Simulation summary

RbCeHgO3 (C2/m)
functional: DFT-r2SCAN
enthalpy of formation: -2.3 eV per atom

V3Zn2N (P4132)
functional: DFT-r2SCAN
enthalpy of formation: -0.6 eV per atom

Sc2GaTiO6 (P31m)
functional: r2SCAN+U
enthalpy of formation: -3.3 eV per atom

Sr2Mn(CO3)F5 (P2_1/c)
functional: r2SCAN+U
enthalpy of formation: -3.1 eV per atom

MoTe (C2/m)
functional: DFT-r2SCAN
enthalpy of formation: -0.3 eV per atom

SiN2 (I-4m2)
functional: DFT-r2SCAN
enthalpy of formation: -0.2 eV per atom

Fe2Ni2Ir (C2/m)
functional: DFT-r2SCAN
enthalpy of formation: -0.1 eV per atom

ZrTa2O6 (P2_1/c)
functional: DFT-r2SCAN
enthalpy of formation: -3.1 eV per atom

Zn2GeO3 (C2/c)
functional: DFT-r2SCAN
enthalpy of formation: -1.5 eV per atom

W3C2 (Amm2)
functional: DFT-r2SCAN
enthalpy of formation: -0.1 eV per atom

BiTiSiO5 (P2_12_12_1)
functional: r2SCAN+U+rVV10
enthalpy of formation: -2.6 eV per atom

MnS2 (P4_2/nmc)
functional: r2SCAN+rVV10
enthalpy of formation: -0.4 eV per atom
measured: MnS2 (hauserite, Pa-3): formation enthalpy = -223.8 kJ/mol (298.15 K)

Fe5CoGa2 (Pn-3m)
functional: DFT-r2SCAN
enthalpy of formation: -0.1 eV per atom

WO3(N2O4) (P21)
functional: r2SCAN+rVV10
enthalpy of formation: -1.1 eV per atom

K2Fe3O4 (Ibam)
functional: r2SCAN+U
enthalpy of formation: -1.5 eV per atom

V2FeIr (Pmmm)
functional: DFT-r2SCAN
enthalpy of formation: -0.4 eV per atom

ScSbN (P4mm)
functional: r2SCAN+rVV10
enthalpy of formation: -1.5 eV per atom

BaCu3NbO5 (P-1)
functional: DFT-r2SCAN
enthalpy of formation: -1.9 eV per atom

AgGaNb2S5 (P31m)
functional: r2SCAN+rVV10
enthalpy of formation: -1.0 eV per atom

Sr4AlTaO8 (Cmmm)
functional: DFT-r2SCAN
enthalpy of formation: -3.3 eV per atom

Gd2SnO5 (Pbam)
functional: r2SCAN+rVV10
enthalpy of formation: -3.1 eV per atom

Ba3ScInN4 (Pnna)
functional: DFT-r2SCAN
enthalpy of formation: -0.9 eV per atom

Co3In2P4 (P-4m2)
functional: r2SCAN+rVV10
enthalpy of formation: -0.1 eV per atom

Mn3Fe3Si2B (P-62m)
functional: DFT-r2SCAN
enthalpy of formation: -0.3 eV per atom